DFT results

- In3GaAlAs5 in Cm, neutral As vacancy (next to 1 Al and 3 In), 30-atom cell: PBE0 (remark: doubtful) cell spin magnetic moment 0.998 μB